DFT results

| Crystal | System | Method | Remark | NQCC C_Q for ¹⁷O [MHz] |
|---|---|---|---|---|
| reduced-density amorphous InGaZnO4 (ρ = 5.24 g cm⁻³) | O atom (bonded to 1 In, 1 Ga and 1 Zn; 2.77 Å from the defect) at interstitial H (charge -1; as a hydroxyl; nearest metals Zn at 2.4 Å, In at 2.6 Å, In at 3.0 Å, Ga at 3.2 Å and Ga at 3.2 Å) | LAK on r2SCAN geometries | such values missed their lab check; a learned potential made the glass; metals trap two of the electrons, and in HSE06 such forms are almost never as stable as charge +1; includes a lasting rearrangement of the glass | 4.66 |